Rb2TeSOF4 (Cm, No. 8) by SevenNet-0 (machine-learned potential) -> formation energy -1.85 eV/atom
Al2PbBr6 (R3) by PBEsol+D3(BJ) (remark: doubtful: it includes the strain energy of another functional's geometry) -> formation energy -1.11 eV/atom
ScGe2TaO8 (I-4m2, No. 119) by SCAN -> formation energy -2.58 eV/atom
Y4Al3GaO12 (P-1) by LDA -> formation energy -3.57 eV/atom